compound & space group & theory & result \\
\hline
MgSrK$_{2}$Sb$_{2}$ & Pmc2$_{1}$, orthorhombic & HSEsol & theoretical least direct gap 1.30 eV; density 3.64 g/cm³; energy above competing phases -1 meV/atom \\
LaMnOsO6 & P312 & r2SCAN+U & magnetic moment 0.0 μB per atom \\
Ga$_{2}$CaAs$_{2}$ & R$\bar{3}$m, rhombohedral & GGA-PBE & magnetic moment 0.0 μB per atom \\
PtNiSi & P4/nmm, tetragonal & r²SCAN & magnetic moment 0.0 μB per atom \\